Computed values

Compound & Space group & System & Functional & Remark & Result \\
\hline
TiRhCoZn & No. 216 & neutral Ti vacancy, 32-atom cell & PBEsol & - & mean radial displacement of the defect's first coordination shell (positive outward) -0.040 Å; displacement d$_{max}$ of the most displaced host atom 0.059 Å \\
GdFe$_{2}$B$_{2}$ & No. 139 & neutral Fe vacancy, 25-atom cell & PBEsol & - & mean radial displacement of the defect's first coordination shell (positive outward) 0.051 Å; displacement d$_{max}$ of the most displaced host atom 0.075 Å \\
W3MoSe7Te & Pm & neutral W vacancy (site 3 of 3), 24-atom cell & r²SCAN+D3(BJ) & - & mean radial displacement of the defect's first coordination shell (positive outward) 0.008 Å; displacement d$_{max}$ of the most displaced host atom 0.482 Å \\
In$_{4}$Ga$_{2}$PAs$_{5}$ & No. 1 & neutral In vacancy (site 1 of 4), 36-atom cell & r²SCAN & - & mean radial displacement of the defect's first coordination shell (positive outward) -0.324 Å; displacement d$_{max}$ of the most displaced host atom 0.365 Å \\
BaCaZnS$_{3}$ & No. 63 & neutral Ca-on-Ba antisite, 36-atom cell & r²SCAN & - & mean radial displacement of the defect's first coordination shell (positive outward) -0.091 Å; displacement d$_{max}$ of the most displaced host atom 0.101 Å \\
ZrPdSn & P63/mmc & neutral Pd vacancy, 36-atom cell & r²SCAN & - & mean radial displacement of the defect's first coordination shell (positive outward) 0.011 Å; displacement d$_{max}$ of the most displaced host atom 0.199 Å \\
Ni$_{3}$Cu$_{2}$Al & No. 147 & neutral Ni-on-Al antisite, 36-atom cell & r²SCAN & - & mean radial displacement of the defect's first coordination shell (positive outward) -0.025 Å; displacement d$_{max}$ of the most displaced host atom 0.040 Å \\
V$_{2}$RhPt & No. 65 & neutral Pt-on-Rh antisite, 32-atom cell & r²SCAN & - & mean radial displacement of the defect's first coordination shell (positive outward) 0.016 Å; displacement d$_{max}$ of the most displaced host atom 0.024 Å \\
Ta$_{2}$NbAl$_{9}$ & No. 139 & neutral Nb vacancy, 48-atom cell & r²SCAN & - & mean radial displacement of the defect's first coordination shell (positive outward) -0.023 Å; displacement d$_{max}$ of the most displaced host atom 0.110 Å \\
In$_{2}$Ga$_{2}$S$_{3}$Se & No. 160 & neutral In vacancy (site 2 of 2), 32-atom cell & r²SCAN+D3(BJ) & - & mean radial displacement of the defect's first coordination shell (positive outward) -0.299 Å; displacement d$_{max}$ of the most displaced host atom 1.664 Å \\
MoCo2Al & P4/mmm & neutral Al vacancy, 32-atom cell & r²SCAN & - & mean radial displacement of the defect's first coordination shell (positive outward) -0.022 Å; displacement d$_{max}$ of the most displaced host atom 0.070 Å \\
InAl$_{5}$N$_{3}$P$_{3}$ & No. 156 & neutral P vacancy (next to 1 Al and 3 In), 48-atom cell & r²SCAN & - & mean radial displacement of the defect's first coordination shell (positive outward) -0.102 Å; displacement d$_{max}$ of the most displaced host atom 0.479 Å \\
Zn2In3AlO8 & R-3m & neutral Al-on-In antisite, 28-atom cell & r²SCAN & - & mean radial displacement of the defect's first coordination shell (positive outward) -0.184 Å; displacement d$_{max}$ of the most displaced host atom 0.194 Å \\
VPd$_{14}$Ga & No. 123 & neutral Pd vacancy (site 2 of 5), 32-atom cell & r²SCAN & - & mean radial displacement of the defect's first coordination shell (positive outward) -0.039 Å; displacement d$_{max}$ of the most displaced host atom 0.058 Å \\
ordered Mg$_{0.5}$Zn$_{0.5}$O & No. 26 & neutral O vacancy (site 1 of 2), 32-atom cell & r²SCAN & - & mean radial displacement of the defect's first coordination shell (positive outward) -0.119 Å; displacement d$_{max}$ of the most displaced host atom 0.299 Å \\
YGa2AlN4 & Pmm2 & neutral Al-on-Y antisite, 32-atom cell & HSE06 & - & mean radial displacement of the defect's first coordination shell (positive outward) -0.251 Å; displacement d$_{max}$ of the most displaced host atom 0.330 Å \\
Ca2Y3S6 & C2/m & neutral Ca vacancy, 33-atom cell & r²SCAN & - & mean radial displacement of the defect's first coordination shell (positive outward) 0.084 Å; displacement d$_{max}$ of the most displaced host atom 0.095 Å \\
Fe$_{2}$Al$_{3}$ & No. 139 & neutral Fe vacancy, 25-atom cell & r²SCAN & - & mean radial displacement of the defect's first coordination shell (positive outward) -0.068 Å; displacement d$_{max}$ of the most displaced host atom 0.141 Å \\
CoPdSi$_{4}$ & No. 166 & neutral Co vacancy, 24-atom cell & r²SCAN & - & mean radial displacement of the defect's first coordination shell (positive outward) -0.089 Å; displacement d$_{max}$ of the most displaced host atom 0.559 Å \\
Ta$_{2}$Nb$_{2}$As$_{5}$P$_{3}$ & No. 8 & neutral As vacancy (next to 2 Nb, 3 P and 1 Ta), 36-atom cell & r²SCAN & - & mean radial displacement of the defect's first coordination shell (positive outward) 0.015 Å; displacement d$_{max}$ of the most displaced host atom 0.195 Å \\
ScFeSi & No. 129 & neutral Sc vacancy, 24-atom cell & r²SCAN & - & mean radial displacement of the defect's first coordination shell (positive outward) -0.005 Å; displacement d$_{max}$ of the most displaced host atom 0.084 Å \\
Fe4Ir2GaGe & P-4m2 & neutral Ga vacancy, 32-atom cell & PBEsol & - & mean radial displacement of the defect's first coordination shell (positive outward) -0.092 Å; displacement d$_{max}$ of the most displaced host atom 0.133 Å \\
Pt$_{2}$AgGa & No. 123 & neutral Ga vacancy, 32-atom cell & r²SCAN & - & mean radial displacement of the defect's first coordination shell (positive outward) -0.049 Å; displacement d$_{max}$ of the most displaced host atom 0.146 Å \\
Hf3VO8 & C2/m & neutral O vacancy (site 1 of 3), 36-atom cell & r²SCAN & - & mean radial displacement of the defect's first coordination shell (positive outward) 0.212 Å; displacement d$_{max}$ of the most displaced host atom 0.278 Å \\
Ag$_{2}$SbTe$_{2}$Se & No. 8 & neutral Se-on-Ag antisite, 36-atom cell & PBEsol & - & mean radial displacement of the defect's first coordination shell (positive outward) 0.067 Å; displacement d$_{max}$ of the most displaced host atom 0.343 Å \\
La2Pd4GeAs3 & P-4m2 & neutral Pd vacancy (site 3 of 3), 30-atom cell & r²SCAN & - & mean radial displacement of the defect's first coordination shell (positive outward) -0.145 Å; displacement d$_{max}$ of the most displaced host atom 0.179 Å \\
Hf5TiC6 & P4/mmm & neutral Hf vacancy (site 3 of 3), 48-atom cell & r²SCAN & - & mean radial displacement of the defect's first coordination shell (positive outward) 0.071 Å; displacement d$_{max}$ of the most displaced host atom 0.087 Å \\
K$_{2}$Pb$_{2}$O$_{3}$ & No. 199 & neutral K vacancy, 28-atom cell & r²SCAN & - & mean radial displacement of the defect's first coordination shell (positive outward) 0.180 Å; displacement d$_{max}$ of the most displaced host atom 0.253 Å \\
Ca$_{4}$RhPd$_{3}$ & No. 123 & neutral Pd vacancy (site 2 of 3), 32-atom cell & r²SCAN & - & mean radial displacement of the defect's first coordination shell (positive outward) -0.008 Å; displacement d$_{max}$ of the most displaced host atom 0.029 Å \\
Ti$_{2}$Al$_{2}$Hf$_{2}$C$_{5}$ & No. 166 & neutral Hf vacancy, 33-atom cell & r²SCAN & - & mean radial displacement of the defect's first coordination shell (positive outward) 0.164 Å; displacement d$_{max}$ of the most displaced host atom 0.205 Å \\
ZrTiGeSi3 & C2221 & neutral Zr-on-Si antisite (14-fold site), 36-atom cell & r²SCAN & doubtful: the result may have an error that comes from the set-up or the analysis & mean radial displacement of the defect's first coordination shell (positive outward) 0.033 Å \\
BiIn$_{3}$Sb$_{2}$Te$_{9}$ & No. 1 & neutral Bi-on-In antisite (site 3 of 3), 30-atom cell & r²SCAN+D3(BJ) & - & mean radial displacement of the defect's first coordination shell (positive outward) 0.101 Å; displacement d$_{max}$ of the most displaced host atom 0.141 Å \\